First-principles data

DFT-PBEsol run on Co at the Σ3 (112)[1-10] symmetric tilt grain boundary in fcc Ir, 1.38 solute atoms per nm² (remark: the same calculation in r2SCAN missed its lab check) finished: segregation energy at the most stable site, relative to the most stable site in bulk Ir (negative = bound) = -0.11 eV
RPBE+D4 run on H diffusion along the coincidence interface of Ir(111) with two sheets of graphene, matched at 13:16 surface cells, rotated by 13.9°, graphene strained by -0.5% and -0.5% (remark: the same calculation in r2SCAN missed its lab check; an idealized interface) finished: energy of the segregated solute minus that at its most stable site in bulk Ir = -1.33 eV